Calculated properties

optB88-vdW//rev-vdW-DF2 run on the reaction Rh(acac)(CO)2* → Rh(CO)2* + acac* on Rh(211) precovered with 7.9 O per nm², 1.78 nm² cell, acac: acetylacetonate (remark: the same calculation in rev-vdW-DF2 missed its lab check on clean surfaces' barriers; the surface itself rearranges; DFT didn't follow the whole path; it binds differently on the clean surface) finished: coverage-induced shift of the transition-state energy from its clean-surface value, both relative to the gas phase = 2.59 eV
rev-vdW-DF2 run on dissociation of adsorbed HI into adsorbed H and I on Ru(0001) with 2.9 preadsorbed CH2CHCH2 per nm², 1.02 nm² surface supercell (remark: this method missed its lab check on clean surfaces' barriers; the clean surface's value is doubtful) finished: coverage-induced shift of the transition-state energy from its clean-surface value, both relative to the gas phase = 0.18 eV
r2SCAN+rVV10//rev-vdW-DF2 run on reaction Mo(CH2CHCH2)Cp(CO)2* → Mo(CH2CCH2)Cp(CO)2* + H* on Mo(321) precovered with 10.8 H per nm², 1.67 nm² surface supercell (remark: the same calculation in rev-vdW-DF2 missed its lab check on clean surfaces' barriers; the barrier may be too low, as DFT didn't follow the whole path; the clean surface was searched harder than the layer) finished: coverage-induced shift of the transition-state energy from its clean-surface value, both relative to the gas phase = 2.23 eV